4H-carborundum (P6_3mc, #186), complex formed by a C vacancy and C-site O (V_{C}–O_{C}), 4H polytype, charge 0, on the C site with 4 Si at 1.89 Å and the C site with 4 Si at 1.88 to 1.90 Å, atom: O with 3 Si at 1.84 to 1.85 Å, part of the defect by r²SCAN ΔSCF (remark: such values missed their lab check) → core-level O 1s binding-energy shift (relative to O on C's site at charge +2) -1.13 eV, initial-state part of the O 1s shift (relative to O on C's site at charge +2) -1.59 eV, final-state (screening) part of the O 1s shift (relative to O on C's site at charge +2) 0.46 eV
gas-phase reaction WO2Br2 → WOBr2 + O by CCSD(T)//PBE0-D3(BJ) (remark: not checked against measurements; a ground state's spin is unsure) → bond dissociation enthalpy at 298 K 678.8 kJ/mol
a-InGaZnO (In:Ga:Zn = 2:1:1), Ga atom (bonded to 4 O at 1.79 to 1.88 Å), defect-free quenched configuration #5 by r²SCAN with semicore states (remark: such values missed their lab check; a learned potential made the glass) → quadrupole coupling C_Q of ⁷¹Ga -15.8 MHz
oxygen-deficient Al-doped rutile TiO2 (2 Ti-site Al and 1 O vacancy in 16 f.u.), lowest arrangement found, (101) film strained 50% of the way to the lattice of IrO2, space group P1, the ideal rutile cell's axes, single domain at 0 K and fixed strain by GGA-PBEsol (remark: the same calculation in r2SCAN+rVV10 missed its lab check; the rutile cell can't hold a distortion that may lower it; functionals give different space groups; for one orientation of the dopants; the cell is polar, so this may be a frozen ferroelectric's response; undoped rutile TiO2 comes out much too soft) → mean static permittivity 203, static permittivity normal to the film 299, static permittivity along a 114, static permittivity along b 102, static permittivity along c 394
Ru2Si2Y (I4/mmm, #139), crystal structure from r2SCAN by HSE → mean Fermi velocity 6.89 ×10⁵ m/s
amorphous HfO2 on amorphous Al2O3, O atom (bonded to 3 Hf at 2.06 to 2.12 Å; 1.5 Å from the defect's centre; 5.9 Å into the amorphous HfO2 from the interface) at interstitial H (charge +1; 4.7 Å into the amorphous HfO2 from the interface) in a stack by HSE06 ΔSCF (remark: atoms' shifts narrowly missed their lab check; one small model of the interface) → core-level O 1s binding-energy shift (relative to the mean line inside the amorphous HfO2 without the defect) 0.31 eV
Si (Fd-3m), interstitial Mg at the Frank partial of interstitial type, Burgers vector 1/3⟨111⟩, line along ⟨110⟩, fault plane (111), core structure: 5/7 ring, with every atom fourfold, one defect per 15.4 Å of line by r²SCAN (remark: not checked against measurements) → transition level above the bulk valence band (+2/0, at the core) 0.33 eV, transition level above the bulk valence band (+2/+1, in the bulk) 0.58 eV
gaseous InBr3, name: indium tribromide by ωB97M-V//ωB97X-D3(BJ) → Br 4p share of the orbital emptied by vertical ionization 99 %, root-mean-square radius of the orbital emptied by vertical ionization 1.8 Å
isolated Ru atom adsorbed on the basal plane of single-layer 1T-SnS2 by transition-state theory on r²SCAN+rVV10 (remark: this method missed its lab check on barriers; functionals disagree on its spin) → rate per path of hopping in the easiest direction (25 °C) 2.9e-26 s⁻¹, rate per path of hopping in the easiest direction (100 °C) 1.5e-18 s⁻¹, rate per path of hopping in the easiest direction (250 °C) 1e-09 s⁻¹, rate per path of hopping in the easiest direction (400 °C) 7.8e-05 s⁻¹
O loss from AsO2(OH)⁺ to give AsO(OH)⁺ in the gas phase by ωB97M-V//ωB97X-D3(BJ) (remark: not checked against measurements; unsure, as CCSD(T) disagrees) → dissociation energy at 0 K 1.68 eV
a-Al2O3 (7.2 OH/nm²), reaction Mo(MeCp)(CO)2(NO) → Mo(MeCp)(CO)(NO)* + CO (Mo(MeCp)(CO)2(NO) = dicarbonyl(methylcyclopentadienyl)(nitrosyl)molybdenum) at a full inhibitor layer of (dimethylamino)trimethylsilane (bound by SiMe3(NMe2) + H* → SiC3H9* + C2H7N; 2.7 per nm²), 1.11 nm² surface unit cell, gas-phase pressure of 10 Pa by transition-state theory on HSE06-D3(BJ)//r²SCAN+rVV10 (remark: not checked against measurements; an unconfirmed saddle; one patch of a glass that a learned potential made; the slab has a lower form; with estimated vibrations) → log10 of the rate constant of the reaction from the adsorbed state in s⁻¹ (250 °C) -14.9
amorphous InGaZnO4 of low density (5.53 g/cm³), Ga atom (bonded to 4 O; 2.76 Å from the defect) at interstitial H (charge -1; as a hydroxyl; nearest metals Ga at 2.3 Å, Zn at 2.4 Å, Zn at 2.7 Å, Ga at 2.8 Å and In at 2.9 Å) by r²SCAN (remark: not checked against measurements; a learned potential made the glass; metals trap two of the electrons, and in HSE06 such forms are almost never as stable as charge +1; without the cell's charged background, about 0.2 eV higher per unit of positive charge; with the core hole its sign may differ) → initial-state Ga 1s binding-energy shift (relative to its element's mean in the defect-free film) 0.14 eV, initial-state Ga 1s binding-energy shift (relative to the same atom without the defect) 0.32 eV
NiAl (Pm-3m), H trapped at a vacancy of Ni, H next to 1 Ni by r²SCAN → vibrational energy ħω of H in the fixed host (lowest of three modes) 95 meV, vibrational energy ħω of H in the fixed host (middle of three modes) 95 meV, vibrational energy ħω of H in the fixed host (highest of three modes) 193 meV
a shorted capacitor of tetragonal (P4mm) BaTiO3 (001) between Ru-ended RuAl(001) electrodes, 16 cation planes thick, ending in TiO2 below and BaO above, CsCl-type RuAl strained to fit the film, abrupt single-domain model, polarized away from the top interface, planes counted from the interface that the polarization points away from by r²SCAN+rVV10 (remark: not checked against measurements; the electrode is strained by up to 5.9%) → mean cation Bader charge in cation plane 1 1.45 e, mean cation Bader charge in cation plane 2 2.26 e, mean cation Bader charge in cation plane 3 1.56 e, mean cation Bader charge in cation plane 4 2.28 e, mean cation Bader charge in cation plane 5 1.56 e, mean cation Bader charge in cation plane 6 2.29 e
third transition state in the aqueous cleavage of the Si-Si bond of SiH(SiH3)(OH)-SiH3 (a cluster model of silicon) by OH⁻, 3 further explicit waters, etchant at 1 mol/L, associative path; at this point: H transfer by ωB97M-V/SMD//B3LYP-D4 → intrinsic atomic orbital charge on the central Si 1.22 e, intrinsic atomic orbital charge on the leaving Si -0.03 e
gas-phase ion-pair formation e⁻ + YCl2(NEtMe) → YCl(NEtMe)⁺ (rearranged) + Cl⁻ + e⁻ by ωB97M-V//ωB97X-D3(BJ) (remark: not checked against measurements) → thermochemical threshold energy at 0 K 7.36 eV
gas-phase reaction Al(C2H5)2(hfac) → AlH(C2H5)(hfac) + C2H4, hfac: hexafluoroacetylacetonate by ωB97M-V//PBE0-D3(BJ) (remark: this method missed its lab check on main-group barriers) → activation enthalpy at 298 K (one step) 218.0 kJ/mol
a-InGaZnO (In:Ga:Zn = 1:1:2), In atom (bonded to 6 O; 2.80 Å from the defect) at interstitial H (charge +1; as a hydroxyl; nearest metals Zn at 2.3 Å, In at 2.6 Å, In at 2.8 Å, Ga at 2.8 Å and Zn at 3.3 Å) by r²SCAN (remark: such values missed their lab check, which had only other elements; a learned potential made the glass) → quadrupole coupling C_Q of ¹¹⁵In 297 MHz, field-gradient asymmetry η 0.73
SiBr2Cl* → SiBrCl* + Br* on the Si-terminated Mo3Si(110) surface by harmonic transition-state theory on rev-vdW-DF2 (remark: this method missed its lab check on barriers) → log10 of the forward rate constant in s⁻¹ (200 °C) 10.6, log10 of the forward rate constant in s⁻¹ (300 °C) 10.9, log10 of the forward rate constant in s⁻¹ (400 °C) 11.2, log10 of the backward rate constant in s⁻¹ (300 °C, per site at unit coverages) 11.1
in-plane V_O–V_O complex in freestanding single-layer SnO by rev-vdW-DF2 (remark: such values missed their lab check) → transition level above valence band (+1/0) 1.06 eV, transition level below conduction band (+1/0) 1.99 eV, transition level relative to the vacuum level (+1/0) -4.52 eV, transition level above valence band (0/-1) 2.47 eV, transition level below conduction band (0/-1) 0.58 eV, transition level relative to the vacuum level (0/-1) -3.11 eV
gaseous HfMe4, name: tetramethylhafnium by CCSD(T)//ωB97X-D3(BJ) (remark: not checked against measurements; the ion is at best metastable) → adiabatic electron affinity -0.19 eV, anion vertical detachment energy 0.57 eV
Sn_Al at the (211) twin boundary in θ-CuAl2, A = 0.74 nm² per solute by GGA-PBEsol (remark: not checked against measurements) → Rice-Wang change in the work of separation per solute atom (negative if embrittling) (solute at its most stable site on either fracture surface) -0.75 eV
gas-phase ion-pair formation e⁻ + Hf(NMe2)2(OiPr) → Hf(NMe2)(OiPr)⁺ + NMe2⁻ + e⁻ by PBE0-D3(BJ)//ωB97X-D3(BJ) (remark: not checked against measurements) → thermochemical threshold energy at 0 K 8.99 eV
a-SiO2 (4.1 OH/nm²), reaction O-H* + Ru(chd)(CO)3 → O-Ru(CO)3(chd·H)* (Ru(chd)(CO)3 = tricarbonyl(1,3-cyclohexadiene)ruthenium) at a full inhibitor layer of acetic acid (bound by AcOH + OH* → C2H3O2* + H2O; 3.4 per nm²), 1.45 nm² surface unit cell, gas-phase pressure of 10 Pa by transition-state theory on HSE06-D3(BJ)//r²SCAN+rVV10 (remark: not checked against measurements; one patch of a glass that a learned potential made; the slab has a lower form; with estimated vibrations) → log10 of the rate constant of the reaction from the adsorbed state in s⁻¹ (250 °C) -18.8